Calculated properties

hexagonal Bi1 C2 Ge1 Hf4 (#187), Si<sub>Ge</sub>, substitution level 1/4 by PBEsol → ΔE<sub>sub</sub> 0.18 eV
Sn<sub>2</sub>S<sub>3</sub> (ditin trisulfide), atomically thin sheet by HSE06 → a-axis lattice constant 3.699 angstrom, lattice parameter b 10.66 angstrom, thickness t measured between outermost atomic centres 3.780 angstrom